formula, case, theory, remark, ¹¹⁵In C_Q [MHz]
"InGaZnO4 (amorphous, low density, 4.75 g/cm³)", "In atom (bonded to 4 O and 1 H; to 5 O without the defect; 2.21 Å from the defect) at an O vacancy holding one H (charge -1; as H on metal; the missing O was bonded to 2 In and 1 Ga; nearest metals Ga at 1.6 Å, In at 2.3 Å, Ga at 3.3 Å, In at 3.6 Å and In at 3.7 Å)", LAK on r2SCAN geometries, "such values missed their lab check, which had only other elements; a learned potential made the glass; metals trap two of the electrons, and in HSE06 such forms are almost never as stable as charge +1", -248